Calculations on GaInAs2 (ε = +1.7%) with VASP (mBJ) yield a radiative coefficient B of 0.254 10⁻¹⁰ cm³/s, a log10 of the direct hole Auger coefficient Cp of -28.03 cm⁶/s and a height of the lowest X or L valley of 0.571 eV.